Computed values

Within r2SCAN, Cd2Zn3Se3Te2 (space group R3m) (+0.5% biaxial strain in the (11-20) plane) is found to have a lowest optical phonon at the zone centre (negative if imaginary) of 25.50 cm⁻¹.
Within SCAN, the Co-Cu-Al compound CoCuAl2 (space group P4/mmm) (remark: doubtful: it includes the strain energy of another functional's geometry) is found to have a formation energy of -0.5 eV per atom.
Mg2Cd2Zn2Se3S3 (space group P1) was studied in r2SCAN, where its electron effective mass equals 0.18 electron masses.
Cd2MgBeS2Se2 (space group Pm) was studied in PBEsol, where its bulk modulus equals 59 GPa.